First-principles data

The recoil ejection of TiCl2 from the surface of TiN(100) with 3 Cl substituted for each N at 2.8 per nm², from the bare surface (kick along the outward normal to the group TiCl2 as a whole with ligands that it shared with its neighbours, which has 3 Ti-N and 5 Cl-Ti bonds to the surface and whose Ti lies 2.69 Å below the highest atom, 0.71 nm² cell at 0 K, one trajectory after a recoil of 11.29 eV) was studied in r²SCAN molecular dynamics, where its largest force drawing TiCl$_2$ back toward the surface equals 5.12 eV/Å, its TiCl$_2$ displacement along the outward normal at peak force equals 0.570 angstrom, its emission angle θ with respect to the surface normal as the TiCl$_2$ comes clear equals 62 °, its E$_∥$ of TiCl$_2$ as it clears the surface equals 1.62 eV, its rovibrational kinetic energy of TiCl$_2$ as it clears the surface equals 1.04 eV and its total kinetic energy of the slab atoms at the moment the TiCl$_2$ comes clear equals 1.15 eV.